Simulation summary

## low-density amorphous InGaZnO4 (4.75 g/cm³), O atom (neighbours In at 2.08 Å (which has 5 O), In at 2.08 Å (5 O), In at 2.12 Å (5 O)), defect-free, melt-quenched sample 7, broadened by 1 eV, energy scale aligned to the experimental peak of ZnO
r2SCAN with half a core hole results
remark: such values missed their lab check; a learned potential made the glass
onset of the O K-edge absorption (where the cross-section reaches 0.25 Mb): 531.50 eV
centroid of the O K-edge absorption (over 528 to 548 eV): 538.53 eV
peak energy of the O K-edge absorption (1st of 3 peaks): 533.3 eV
peak energy of the O K-edge absorption (2nd of 3 peaks): 539.8 eV
peak energy of the O K-edge absorption (3rd of 3 peaks): 544.2 eV

## amorphous In-Zn oxide (In:Zn = 1:2), O atom (of a hydroxyl; neighbours Zn at 2.05 Å (which has 4 O), Zn at 2.12 Å (4 O), In at 2.25 Å (6 O); H at 0.971 Å; 0.97 Å from the defect) at interstitial H (charge +1; as a hydroxyl; nearest metals Zn at 2.4 Å, Zn at 2.5 Å, In at 2.7 Å, In at 2.7 Å and Zn at 3.0 Å), 1 eV broadening, energy scale calibrated to ZnO's measured peak
r2SCAN with a full core hole results
remark: such values missed their lab check; a learned potential made the glass
onset of the O K-edge absorption (where the cross-section reaches 0.25 Mb): 533.69 eV
centroid of the O K-edge absorption (over 528 to 548 eV): 539.17 eV
peak energy of the O K-edge absorption (1st of 3 peaks): 536.3 eV
peak energy of the O K-edge absorption (2nd of 3 peaks): 539.7 eV
peak energy of the O K-edge absorption (3rd of 3 peaks): 543.6 eV

## In-Ga-Zn oxide (amorphous, 1:4:1 metal atomic ratio), O atom (neighbours Zn at 1.93 Å (which has 5 O), Zn at 1.95 Å (4 O), Ga at 2.05 Å (5 O), In at 2.47 Å (4 O); 3.47 Å from the defect) at an O vacancy (charge 0; the missing O was bonded to 1 In, 1 Ga and 1 Zn; nearest metals Ga at 1.5 Å, In at 1.8 Å, Zn at 2.5 Å, Ga at 3.3 Å and Ga at 3.5 Å), 1 eV broadening, energies calibrated against the measured ZnO peak
r2SCAN with a full core hole results
remark: such values missed their lab check; a learned potential made the glass
onset of the O K-edge absorption (where the cross-section reaches 0.25 Mb): 531.88 eV
centroid of the O K-edge absorption (over 528 to 548 eV): 538.49 eV
peak energy of the O K-edge absorption (1st of 3 peaks): 534.9 eV
peak energy of the O K-edge absorption (2nd of 3 peaks): 538.0 eV
peak energy of the O K-edge absorption (3rd of 3 peaks): 546.6 eV

## non-crystalline Ga-Zn oxide of metal composition Ga:Zn = 1:1, O atom (neighbours Ga at 1.81 Å (which has 4 O), Zn at 1.87 Å (4 O), Zn at 2.07 Å (5 O); 2.63 Å from the defect) at an O vacancy (charge +2; the missing O was bonded to 2 Ga and 2 Zn; nearest metals Ga at 2.2 Å, Zn at 2.4 Å, Zn at 2.5 Å, Ga at 2.6 Å and Ga at 3.2 Å), 1 eV broadening, energies calibrated against the measured ZnO peak
LAK with a full core hole on r2SCAN geometries results
remark: such values missed their lab check; a learned potential made the glass
onset of the O K-edge absorption (where the cross-section reaches 0.25 Mb): 531.40 eV
centroid of the O K-edge absorption (over 528 to 548 eV): 538.52 eV
peak energy of the O K-edge absorption (1st of 4 peaks): 534.8 eV
peak energy of the O K-edge absorption (2nd of 4 peaks): 541.4 eV
peak energy of the O K-edge absorption (3rd of 4 peaks): 543.7 eV
peak energy of the O K-edge absorption (4th of 4 peaks): 546.0 eV

## In-Ga-Zn oxide (amorphous, 2:3:1 metal atomic ratio), mean spectrum of 8 random O atoms, defect-free, melt-quenched sample 4, broadened by 1 eV, energy scale aligned to the experimental peak of ZnO
r2SCAN with a full core hole results
remark: such values missed their lab check; a learned potential made the glass
onset of the O K-edge absorption (where the cross-section reaches 0.25 Mb): 532.13 eV
centroid of the O K-edge absorption (over 528 to 548 eV): 538.58 eV
peak energy of the O K-edge absorption (1st of 2 peaks): 533.7 eV
peak energy of the O K-edge absorption (2nd of 2 peaks): 536.5 eV

## non-crystalline In-Zn oxide of metal composition In:Zn = 1:3, O atom (neighbours Zn at 1.92 Å (which has 4 O), Zn at 1.95 Å (4 O), Zn at 2.02 Å (4 O), In at 2.15 Å (6 O)), defect-free, melt-quenched sample 6, broadened by 1 eV, energy scale aligned to the experimental peak of ZnO
LAK with a full core hole on r2SCAN geometries results
remark: such values missed their lab check; a learned potential made the glass
onset of the O K-edge absorption (where the cross-section reaches 0.25 Mb): 531.96 eV
centroid of the O K-edge absorption (over 528 to 548 eV): 538.51 eV
peak energy of the O K-edge absorption (1st of 3 peaks): 534.9 eV
peak energy of the O K-edge absorption (2nd of 3 peaks): 537.7 eV
peak energy of the O K-edge absorption (3rd of 3 peaks): 543.6 eV

## In-Ga-Zn oxide (amorphous, 2:1:3 metal atomic ratio), O atom (neighbours Zn at 1.92 Å (which has 4 O), Zn at 2.01 Å (5 O), In at 2.03 Å (6 O), In at 2.54 Å (5 O)), defect-free, melt-quenched sample 4, broadened by 1 eV, energy scale aligned to the experimental peak of ZnO
LAK with a full core hole on r2SCAN geometries results
remark: such values missed their lab check; a learned potential made the glass
onset of the O K-edge absorption (where the cross-section reaches 0.25 Mb): 531.46 eV
centroid of the O K-edge absorption (over 528 to 548 eV): 538.48 eV
peak energy of the O K-edge absorption (1st of 3 peaks): 533.3 eV
peak energy of the O K-edge absorption (2nd of 3 peaks): 537.1 eV
peak energy of the O K-edge absorption (3rd of 3 peaks): 542.5 eV

## non-crystalline In-Ga oxide of metal composition In:Ga = 3:1, mean spectrum of 8 random O atoms, defect-free, melt-quenched sample 7, broadened by 1 eV, energy scale aligned to the experimental peak of ZnO
r2SCAN with a full core hole results
remark: such values missed their lab check; a learned potential made the glass
onset of the O K-edge absorption (where the cross-section reaches 0.25 Mb): 531.93 eV
centroid of the O K-edge absorption (over 528 to 548 eV): 538.41 eV
peak energy of the O K-edge absorption (1st of 2 peaks): 534.0 eV
peak energy of the O K-edge absorption (2nd of 2 peaks): 538.8 eV

## In-Ga-Zn oxide (amorphous, 1:1:2 metal atomic ratio), O atom (of a hydroxyl; neighbours Ga at 1.85 Å (which has 4 O), Zn at 2.20 Å (4 O), In at 2.22 Å (5 O); H at 1.015 Å; 1.01 Å from the defect) at interstitial H (charge +1; as a hydroxyl; nearest metals Ga at 2.5 Å, In at 2.7 Å, Zn at 2.7 Å, Zn at 2.7 Å and Zn at 2.9 Å), 1 eV broadening, energies calibrated against the measured ZnO peak
LAK with a full core hole on r2SCAN geometries results
remark: such values missed their lab check; a learned potential made the glass
onset of the O K-edge absorption (where the cross-section reaches 0.25 Mb): 533.38 eV
centroid of the O K-edge absorption (over 528 to 548 eV): 539.96 eV
peak energy of the O K-edge absorption (the only peak): 539.4 eV

## non-crystalline In-Zn oxide of metal composition In:Zn = 1:1, O atom (neighbours Zn at 1.89 Å (which has 3 O), Zn at 1.99 Å (4 O), Zn at 2.10 Å (6 O), In at 2.19 Å (6 O); 2.65 Å from the defect) at an O vacancy (charge 0; the missing O was bonded to 1 In and 3 Zn; nearest metals In at 1.9 Å, Zn at 2.0 Å, Zn at 2.3 Å, Zn at 2.4 Å and In at 2.9 Å), 1 eV broadening, energies calibrated against the measured ZnO peak
r2SCAN with half a core hole results
remark: such values missed their lab check; a learned potential made the glass; it may ionize in a larger cell
onset of the O K-edge absorption (where the cross-section reaches 0.25 Mb): 531.43 eV
centroid of the O K-edge absorption (over 528 to 548 eV): 538.79 eV
peak energy of the O K-edge absorption (1st of 3 peaks): 535.2 eV
peak energy of the O K-edge absorption (2nd of 3 peaks): 538.1 eV
peak energy of the O K-edge absorption (3rd of 3 peaks): 541.7 eV

## In-Ga-Zn oxide (amorphous, 1:2:1 metal atomic ratio), O atom (of a hydroxyl; neighbours Ga at 1.93 Å (which has 5 O), Ga at 1.93 Å (4 O); H at 0.970 Å; 0.97 Å from the defect) at interstitial H (charge +1; as a hydroxyl; nearest metals Ga at 2.5 Å, Ga at 2.5 Å, Zn at 2.9 Å, In at 3.0 Å and In at 4.0 Å), 1 eV broadening, energies calibrated against the measured ZnO peak
r2SCAN with half a core hole results
remark: such values missed their lab check; a learned potential made the glass; includes a lasting rearrangement of the glass
onset of the O K-edge absorption (where the cross-section reaches 0.25 Mb): 534.68 eV
centroid of the O K-edge absorption (over 528 to 548 eV): 540.25 eV
peak energy of the O K-edge absorption (the only peak): 539.5 eV

## non-crystalline In-Zn oxide of metal composition In:Zn = 5:1, O atom (neighbours Zn at 2.09 Å (which has 4 O), In at 2.11 Å (5 O), In at 2.16 Å (5 O), In at 2.21 Å (6 O)), defect-free, melt-quenched sample 6, broadened by 1 eV, energy scale aligned to the experimental peak of ZnO
r2SCAN with a full core hole results
remark: such values missed their lab check; a learned potential made the glass
onset of the O K-edge absorption (where the cross-section reaches 0.25 Mb): 531.82 eV
centroid of the O K-edge absorption (over 528 to 548 eV): 538.06 eV
peak energy of the O K-edge absorption (1st of 3 peaks): 533.5 eV
peak energy of the O K-edge absorption (2nd of 3 peaks): 535.3 eV
peak energy of the O K-edge absorption (3rd of 3 peaks): 536.9 eV